Computed values

the reaction AlHI* → AlI* + H* on Mo(110) was studied in harmonic transition-state theory on optB88-vdW//rev-vdW-DF2 (remark: the same calculation in rev-vdW-DF2 missed its lab check on barriers), where its log10(k_rev/s⁻¹) at 300 °C, per site at unit coverages equals 11.1.

the aqueous cleavage of the Si-N bond of Si(OH)2-NH in the ring Si(OH)2NH(SiH2NH) (a cluster model of silicon nitride) by F⁻ (3 further explicit waters, etchant at 1 mol/L, associative path) was studied in DLPNO-CCSD(T)/CBS//B3LYP-D4 plus ωB97M-V/SMD solvation (remark: this method missed its lab check), where its G(reactant complex) − G(separated reactants) at 25 °C equals 25.8 kJ mol⁻¹, its activation free energy from the separated reactants to the first transition state (Si–F bond formation) at 25 °C equals 38.8 kJ mol⁻¹, its ΔG(INT) vs. separated reactants (adduct, 25 °C) equals 15.2 kJ mol⁻¹, its Gibbs free energy of TS2 (Si–N bond cleavage with 2 H transfers) relative to the separated reactants at 25 °C equals 19.8 kJ mol⁻¹ and its Gibbs free energy change from the separated reactants to the product complex at 25 °C equals -69.0 kJ mol⁻¹.

a free-standing (112) film of 8 cation layers cut from tetragonal (P42/nmc) HfO2 (indexed on a 3.6 × 3.6 × 5.2 Å cell, with 5 H2O taken up on each face per 36 Å² cell) was studied in one-shot HSE06 on r²SCAN+rVV10 orbitals and geometries (remark: the same calculation in r2SCAN+rVV10 missed its lab check; the film left that phase as it relaxed, and what it became depends on the search), where its ΔE_ads per H2O vs. the bare slab (exothermic if negative) equals -1.210 eV.

Within r2SCAN, an O atom (bonded to 1 In and 2 Ga; 3.88 Å from the defect) at interstitial H (charge -1; as a hydroxyl; nearest metals Ga at 2.5 Å, In at 2.6 Å, Ga at 2.7 Å, Ga at 3.0 Å and Ga at 3.1 Å) in amorphous In-Ga oxide (In:Ga = 1:5) (remark: such values missed their lab check; a learned potential made the glass; metals trap two of the electrons, and in HSE06 such forms are almost never as stable as charge +1) is found to have a C_Q (e²qQ/h) of ¹⁷O of 6.23 MHz and an electric field gradient asymmetry parameter of 0.03.

Within r²SCAN+rVV10, the etch step (*O)3SiF + CH3F(g) → (*O)2SiF2 + *OCH3 (CH3F breaking the Si-O back bond) on amorphous SiO2 slab terminated with OH at an areal density of 4.1 nm⁻² (at the Si that starts bonded to F at 1.58, O at 1.60, O at 1.61 and O at 1.63 Å, whose 1.63 Å bond breaks, 1.45 nm² cell) (remark: one patch of a glass that a learned potential made; one site of one small amorphous model; the reference surface relaxed to a lower form; the surface is metastable, as it has a lower form) is found to have a HOMO level of the slab before the etch step (E_vac = 0) of -8.31 eV, a LUMO level of the slab before the etch step (E_vac = 0) of -2.09 eV and a change Δp in the outward component of the cell's electric dipole moment from the starting surface to the activated complex of -0.13 e Å.

Within r²SCAN+rVV10, the reaction Si-F + HCl → Si-Cl + HF of one molecule with one Si-F bond in fluorosilicate glass (SiOF) with 7% F (modelled as Si36F8O68) (at one 1.58 Å bond picked as typical, with the attacked Si bonded to F at 1.58, O at 1.60, O at 1.60 and O at 1.62 Å, and the leaving F to 1 Si, at the transition state) (remark: the glass is a bond-switching model) is found to have a net Bader charge of the silicon atom under attack of 3.21 e, an AIM charge on the departing fluorine atom of -0.79 e, an AIM charge on the chlorine atom from the reactant molecule of -0.63 e and a Bader charge on the transferred H atom of 0.64 e.

the SiF3⁺ + OAc + 2e⁻ channel in electron ionization of gas-phase SiF3(OAc) was studied in ωB97M-V//ωB97X-D3(BJ) (remark: not checked against measurements), where its reaction threshold energy from thermochemistry at 0 K equals 14.49 eV.

The P_Ir defect in face-centered cubic iridium was studied in RPBE (remark: the same calculation in PBEsol missed its lab check), where its lowest eigenvalue of the elastic dipole tensor (positive for lattice expansion) equals -0.7 eV, its P_2, elastic dipole tensor eigenvalue with P_1 ≤ P_2 ≤ P_3 (positive for expansion) equals -0.7 eV and its highest principal component of the elastic dipole tensor, P_max (positive for expansion of the host) equals 2.0 eV.